Computed values

Compound  Case  Method  Remark  Ionic polarisation using formal charges [μC/cm2]
Ruddlesden–Popper (RP) compound Sr4Ti3O10  (001) film at +2% biaxial strain, space group Aea2, the ideal Ruddlesden-Popper cell's axes a ≤ b  PBEsol  not checked against measurements; the cell is polar, so this may be a frozen ferroelectric's response  18.4
perovskite SrTiO3 with 1 Ba for Sr in 4 formula units  (001) film at +3% biaxial strain, space group Pmm2, pseudocubic axes a ≤ b  r2SCAN+rVV10  not checked against measurements; for one orientation of the dopants; the cell is polar, so this may be a frozen ferroelectric's response; its symmetry isn't settled; omits the quantum motion that keeps real SrTiO3 non-polar; includes local shifts around the defects  30.9
8-formula-unit SrTiO3 perovskite supercell with 4 Ca substituted for Sr  epitaxial (001) film, in-plane biaxial strain of +2%, single quasirandom supercell in space group Pm, a ≤ b in pseudocubic notation  LDA  not checked against measurements; the perovskite cell's tilts and polarity may come from its cation order; for one orientation of the dopants; the cell is polar, so this may be a frozen ferroelectric's response; omits the quantum motion that keeps real SrTiO3 non-polar; includes local shifts around the defects  34.4
rutile TiO2 with 1 Ti replaced by B and 1 by Ta in a supercell of 8 formula units  lowest-energy config. found, stress = 0, SG P1, ideal rutile axes, a ≤ b  r2SCAN+rVV10  not checked against measurements; the cell is polar, so this may be a frozen ferroelectric's response; undoped rutile TiO2 comes out much too soft; includes local shifts around the defects  26.5